First-principles data

When Ag2BiF6 (C2/m) is calculated with HSE06, the calculated smallest direct gap is 0.81 eV and the calculated E_g^SOC is 0.80 eV.
We ran HSE06 on Al4Fe2O18Si5 (Cccm) and found that its calculated smallest direct gap is 4.16 eV.
When Br6CsNiV (C2) is calculated with HSE06, the calculated smallest direct gap is 2.62 eV.
We ran HSE06 on Cu2Se2TeZr (C2/m) and found that its calculated smallest direct gap is 0.82 eV, its calculated E_g^SOC is 0.66 eV and its calculated minimum direct band gap with spin-orbit coupling is 0.80 eV.
When CeCl3F (C2/m) is calculated with HSE06, the calculated smallest direct gap is 2.17 eV, the calculated E_g^SOC is 1.96 eV and the calculated minimum direct band gap with spin-orbit coupling is 1.99 eV.
When Br6InNaZr (P-31c) is calculated with HSE06, the calculated smallest direct gap is 2.38 eV and the calculated E_g^SOC is 2.15 eV.
We ran HSE06 on NpRb2Te4Y (P2/m) and found that its calculated smallest direct gap is 1.84 eV.
When C8H12I2N4Se2 (P-1) is calculated with r2SCAN+rVV10, the calculated smallest direct gap is 2.45 eV and the calculated E_g^SOC is 2.23 eV.
We ran HSE06 on CaO6RhSb (P-31c) and found that its calculated smallest direct gap is 1.23 eV.
When P2PmS7Tl2 (C2/m) is calculated with HSE06 (remark: 4f levels left out), the calculated smallest direct gap is 3.04 eV, the calculated E_g^SOC is 2.99 eV and the calculated minimum direct band gap with spin-orbit coupling is 3.00 eV.
When HfS3Sr (P21/m) is calculated with HSE06, the calculated smallest direct gap is 1.85 eV, the calculated E_g^SOC is 1.83 eV and the calculated minimum direct band gap with spin-orbit coupling is 1.85 eV.
We ran GW (G0W0@r2SCAN) on B2CrGaO6 (R-3) and found that its calculated smallest direct gap is 4.96 eV, its calculated E_g^SOC is 4.94 eV, its magnitude of the valence-band-edge exchange splitting is 1.51 eV, its absolute energy difference between the majority- and minority-spin CBMs is 0.61 eV, its VBM quasiparticle weight Z is 0.74 and its Z factor at the conduction band edge is 0.74.
When CdF6Rb2Sr (Fm-3m) is calculated with HSE06, the calculated smallest direct gap is 7.30 eV and the calculated E_g^SOC is 6.75 eV.
We ran r2SCAN+rVV10 on CeHo2Rb3S6 (C2/m) (remark: 4f levels left out) and found that its calculated smallest direct gap is 0.76 eV.
We ran r2SCAN on AlGa2MnS6 (C2/c) and found that its calculated smallest direct gap is 0.36 eV.
When C16H12ClFN2 (P-1) is calculated with HSE06, the calculated smallest direct gap is 2.66 eV and the calculated E_g^SOC is 2.66 eV.
We ran r2SCAN+rVV10 on Cl5LiNpTl (C2/c) and found that its calculated smallest direct gap is 1.89 eV and its calculated E_g^SOC is 1.72 eV.
When Dy3FeGaSe7 (P63) is calculated with HSE06 (remark: 4f levels left out), the calculated smallest direct gap is 2.48 eV.
When O24P6Sn3W (R3) is calculated with r2SCAN, the calculated smallest direct gap is 3.15 eV and the calculated E_g^SOC is 3.02 eV.
When C7H6ClNO2 (P-1) is calculated with HSE06, the calculated smallest direct gap is 4.62 eV and the calculated E_g^SOC is 4.62 eV.
We ran GW (G0W0@r2SCAN) on BaO3Sn2 (C2/c) and found that its calculated smallest direct gap is 2.73 eV, its VBM quasiparticle weight Z is 0.78, its Z factor at the conduction band edge is 0.79, its calculated E_g^SOC is 2.29 eV and its calculated minimum direct band gap with spin-orbit coupling is 2.72 eV.
We ran HSE06 on SnMo(PO4)2 (C2/m) and found that its calculated smallest direct gap is 1.93 eV.
When K2Pu2S6V (C2/m) is calculated with HSE06, the calculated smallest direct gap is 0.54 eV.
When Cr2MnO6Ti (R3) is calculated with HSE06, the calculated smallest direct gap is 3.27 eV.
We ran r2SCAN+rVV10 on Dy2K3Se6Tm (C2/m) (remark: 4f levels left out) and found that its calculated smallest direct gap is 2.77 eV.
When FrGdSe3Zn (Cmcm) is calculated with HSE06, the calculated smallest direct gap is 3.00 eV and the calculated E_g^SOC is 2.89 eV.
When AsCl6CuFr2 (Fm-3m) is calculated with HSE06, the calculated smallest direct gap is 2.77 eV, the calculated E_g^SOC is 1.53 eV and the calculated minimum direct band gap with spin-orbit coupling is 2.75 eV.
When Br6TiV (P-31m) is calculated with HSE06, the calculated smallest direct gap is 1.45 eV.
We ran r2SCAN+rVV10 on K4P4SnSr2 (Cc) and found that its calculated smallest direct gap is 1.12 eV and its calculated E_g^SOC is 1.12 eV.
When CeFe2H6Hf (R-3m) is calculated with r2SCAN, the calculated smallest direct gap is 0.18 eV and the calculated E_g^SOC is 0.14 eV.
We ran r2SCAN+rVV10 on Cl9SbSe (P21/m) and found that its calculated smallest direct gap is 2.37 eV and its calculated E_g^SOC is 2.37 eV.
We ran HSE06 on AgCd2GaSe2S2 (Cm) and found that its calculated smallest direct gap is 0.98 eV and its calculated E_g^SOC is 0.96 eV.